Simulation summary

formula, space group, system, observed, method, result
Ti₂₄Mo₈C₂₄N, "Pm, monoclinic", treated as non-magnetic, -, r2SCAN, ρ_calc 5.82 g cm⁻³; cohesive energy 6.85 eV per atom; D(EF) 0.368 per eV per atom
Mg₂Te₃O₈, "C2/c, monoclinic", -, -, r2SCAN, ρ_calc 4.89 g cm⁻³; energy relative to competing phases -27 meV/atom; cohesive energy 4.28 eV per atom
MnNb₃S₆, "P6₃22, hexagonal", -, density 4.78 g/cm³ (X-ray), r2SCAN, ρ_calc 4.73 g cm⁻³; energy relative to competing phases -17 meV/atom; cohesive energy 5.35 eV per atom; D(EF) 0.33 per eV per atom
YHSe, "P-6m2, hexagonal", -, -, r2SCAN, ρ_calc 5.61 g cm⁻³; energy relative to competing phases -89 meV/atom; cohesive energy 4.66 eV per atom
Hg₁₅Cd₁₆NiO₁₆Se₁₆, "P1, triclinic", -, -, r2SCAN, ρ_calc 7.79 g cm⁻³; energy relative to competing phases 136 meV/atom; cohesive energy 2.43 eV per atom
Cu₂ZnSnTe₃Se, "Cm, monoclinic", -, -, r2SCAN+rVV10, ρ_calc 5.99 g cm⁻³; energy relative to competing phases 42 meV/atom; cohesive energy 3.24 eV per atom
La3YO6, R-3, -, -, r2SCAN+rVV10, ρ_calc 5.76 g cm⁻³; energy relative to competing phases 19 meV/atom; cohesive energy 7.18 eV per atom
Y₂PS, "I4₁/amd, tetragonal", -, -, r2SCAN+rVV10, ρ_calc 4.58 g cm⁻³; energy relative to competing phases -9 meV/atom; cohesive energy 6.00 eV per atom; D(EF) 0.29 per eV per atom
Na2PdBr6, P21/c, -, -, r2SCAN+rVV10, ρ_calc 4.44 g cm⁻³; energy relative to competing phases -17 meV/atom; cohesive energy 2.71 eV per atom
Sr2AgAl7, P4mm, -, -, r2SCAN, ρ_calc 3.58 g cm⁻³; energy relative to competing phases -10 meV/atom; cohesive energy 3.45 eV per atom; D(EF) 0.23 per eV per atom
ζ-Fe2N-type tungsten semicarbide, -, -, "W2C (hexagonal close-packed, P63/mmc): density 17.2 g/cm³ (directly measured density); W2C (hexagonal): cohesive energy 8.44 eV per atom (atomization energy from thermochemical data at 298 K)", r2SCAN, ρ_calc 16.89 g cm⁻³; energy relative to competing phases 110 meV/atom; cohesive energy 7.86 eV per atom; D(EF) 0.45 per eV per atom
Zn24InGa23O24N24, Cm, -, -, r2SCAN, ρ_calc 5.89 g cm⁻³; energy relative to competing phases 77 meV/atom; cohesive energy 4.05 eV per atom
ferberite (iron(II) tungstate), -, -, density 7.45 g/cm³ (ferberite), r2SCAN, ρ_calc 7.65 g cm⁻³; energy relative to competing phases -8 meV/atom; cohesive energy 6.05 eV per atom
Cu₂Hg₃S₄, "C2/c, monoclinic", -, -, r2SCAN, ρ_calc 7.34 g cm⁻³; energy relative to competing phases 47 meV/atom; cohesive energy 2.52 eV per atom
La₆Ni₆Zn₆H, "P-6, hexagonal", treated as non-magnetic, -, r2SCAN, ρ_calc 7.29 g cm⁻³; cohesive energy 3.65 eV per atom; D(EF) 0.64 per eV per atom
D8m pentavanadium trisilicide, -, -, density 5.27 g/cm³ (specific gravity), r2SCAN, ρ_calc 5.48 g cm⁻³; energy relative to competing phases -74 meV/atom; cohesive energy 5.29 eV per atom; D(EF) 0.58 per eV per atom
Co, Fm-3m, -, "density 8.7 g/cm³ (β, 293 K), cohesive energy 440 kJ/mol (fcc, heat of atomization at 298 K)", r2SCAN, ρ_calc 9.03 g cm⁻³; cohesive energy 4.73 eV per atom; D(EF) 0.619 per eV per atom
Fe₃B₂, "Cmmm, orthorhombic", -, -, r2SCAN, ρ_calc 6.99 g cm⁻³; energy relative to competing phases 29 meV/atom; cohesive energy 5.50 eV per atom; D(EF) 0.41 per eV per atom
W₄Mo₅, "I4/mmm, tetragonal", -, -, r2SCAN, ρ_calc 14.24 g cm⁻³; energy relative to competing phases 9 meV/atom; cohesive energy 6.67 eV per atom; D(EF) 0.44 per eV per atom
NaTc3P2, C2/m, -, -, r2SCAN, ρ_calc 6.18 g cm⁻³; energy relative to competing phases 96 meV/atom; cohesive energy 4.84 eV per atom; D(EF) 0.47 per eV per atom
TmN, Fm-3m, -, "density 10.84 g/cm³ (cubic, theoretical (fully dense) density)", r2SCAN, ρ_calc 11.11 g cm⁻³
Ag2MgSnTe4, I-4, -, -, r2SCAN+rVV10, ρ_calc 5.46 g cm⁻³; energy relative to competing phases 35 meV/atom; cohesive energy 3.05 eV per atom
CaSn2As2, R-3m, -, -, r2SCAN+rVV10, ρ_calc 5.47 g cm⁻³; energy relative to competing phases -50 meV/atom; cohesive energy 3.68 eV per atom; D(EF) 0.06 per eV per atom
B19 NbPt, -, -, -, r2SCAN, ρ_calc 14.67 g cm⁻³; energy relative to competing phases 18 meV/atom; cohesive energy 6.72 eV per atom; D(EF) 0.58 per eV per atom